DFT results

compound & symmetry & system & functional & remark & result & experiment \\
\hline
LuPdGa$_2$ & Cmmm, #65 & - & DFT (PBEsol) & doubtful: it includes the strain energy of another functional's geometry & heat of formation -0.68 eV atom⁻¹ & - \\
ordered Cd$_{0.375}$Zn$_{0.625}$O & Amm2, #38 & - & DFT-LDA & - & volume per atom 12.8 Å3/atom & - \\
NaLiClBr & R3m, #160 & under uniaxial strain of -1.5% in the [0001] direction & GW (G₀W₀@PBE) & - & theoretical minimum direct band gap 7.085 eV & - \\
SiO2 & Fddd & -0.5% biaxial strain in the (001) plane & DFT (r2SCAN) & - & electron effective mass 0.52 m0 & SiO2 (amorphous): electron mass = 0.5 m_e (film, tunnelling effective mass, thermally grown thin oxide, Fowler-Nordheim tunnelling) \\